DFT results

We ran BEEF-vdW on a Ru_Ga center (site 2 of 2) in monoclinic Ga4CaO7 [C2/c] (1 out of 16) (remark: doubtful: it includes the strain energy of another functional's geometry) and found that its substitution energy is 4.95 eV.